Computed values

The reaction C4H9S* → C4H8 + SH* at a full inhibitor layer of butanethiol (bound by BuSH → C4H9S* + H*; 0.7 per nm²) on amorphous SiO$_2$ dried to 1.4 free OH per nm², with strained Si atoms exposed (simulation cell cross-section 1.45 nm²) was studied in transition-state theory on r2SCAN+rVV10 (remark: this method missed its lab check on layers' densities and losses; one patch of a glass that a learned potential made; the slab has a lower form), where its log10 of the net turnover frequency in s⁻¹ at 150 °C, neglecting competing reactions equals -13.6, its log10 of the net turnover frequency in s⁻¹ at 250 °C, neglecting competing reactions equals -8.2, its log10 of the net turnover frequency in s⁻¹ at 350 °C, neglecting competing reactions equals -4.6 and its log10 of the net turnover frequency in s⁻¹ at 450 °C, neglecting competing reactions equals -1.9.